HSE12s run on CaCrBr6 in R-3 finished: elastic stiffness c11 = 32.95 GPa, elastic stiffness c12 = 15.65 GPa, elastic stiffness c13 = 15.87 GPa, elastic stiffness c33 = 38.66 GPa, largest atomic spin magnetic moment = 3.068 Bohr magnetons
r2SCAN run on Ca3Au2AgAl3 in P-62m finished: ΔEf = -0.6 eV atom⁻¹
HSEsol run on ScSb5Te9 in P3m1 finished: calculated VBM–CBM gap = 0.5 eV
LDA run on Mg2GaN in R-3m finished: elastic stiffness c13 = 22.07 GPa, elastic stiffness c33 = 113.5 GPa, elastic stiffness c44 = 16.68 GPa, Poisson's ratio (Voigt–Reuss–Hill average) = 0.275, vL (polycrystal) = 5.762 km s⁻¹, isotropic aggregate VS = 3.211 km s⁻¹
r2SCAN run on Pb3Cd2S5 in I4/mmm, +1.5% biaxial strain parallel to (100) finished: volume = 25 Å3/atom
PBE0-1/3 run on CuAlSe2 in P4_2/m finished: calculated min. direct gap = 5.425 eV; vs experiment: CuAlSe2 (chalcopyrite, I-42d): band gap 2.71 eV
HSE06 run on Ta6MoW4Ni in Imm2 finished: calculated VBM–CBM gap = 0.0 eV
MS-B86bl run on V2Rh3Pt in Cmmm finished: average DOS within approximately ±0.2 eV of the Fermi level = 0.919 states/eV per atom
PET-OMAD-S (machine-learned potential) run on Sr4Cu6AlGa in Fmm2 finished: bulk modulus = 48 GPa
GW (G0W0@r2SCAN) run on orthorhombic-I ZrO2, [010], [001] shear strain component = +1.5% finished: calculated VBM–CBM gap = 5.3 eV; vs experiment: ZrO2 (phase not stated): band gap 5.8 eV (gate oxide)
HSE06 run on CoB4O7 in Cmcm, magnetic moments reversed on every other (001) plane finished: calculated VBM–CBM gap = 5.1 eV
WC run on AgSbH6 in P4/mmm, P4/mmm ordering, 33% unlike pairs finished: calculated VBM–CBM gap = 0.0 eV